| crystal | theory | remark | E_f (vs. CH4(g), H2(g)) [eV] |
|---|---|---|---|
| cyclo[C(CH2CH3)CH2CH2CHCH]* on Ru(10-11) | rev-vdW-DF2 | this method missed its lab check | 4.16 |